Simulation summary

1. VW$_{8}$O$_{25}$ in P2$_{1}$/m: r²SCAN largest atom-resolved magnetic moment 0.96 μB, magnetisation μ$_{0M}$ 0.04 T, absolute spin polarisation at the Fermi level 32 %, min(E$_{non}$-FM) − E$_{FM}$ 12 meV per magnetic atom
2. LuCuZnSe$_{3}$ in R3m: r²SCAN density 6.66 g/cm^3, energy relative to competing phases 18 meV atom⁻¹, cohesion energy 4.05 eV/atom
3. ZrOsB in Pmma: r²SCAN volume per atom 13.4 Å³/atom
4. ZnAlPS in Pmn2$_{1}$: HSE computed VBM–CBM gap 3.24 eV
5. BaCd$_{18}$Zn$_{17}$Se$_{36}$ in P$\bar{4}$m2: HSEsol density 5.53 g/cm^3, energy relative to competing phases 34 meV atom⁻¹
6. Mg4As2O in R-3, (11-20) surface: r2SCAN+rVV10 surface energy per unit area 0.84 J/m^2
7. PbSc$_{2}$S$_{4}$ in Fd$\bar{3}$m: HSE computed VBM–CBM gap 1.91 eV
8. K3CuF6 in P21/c: r²SCAN volume per atom 16.0 Å³/atom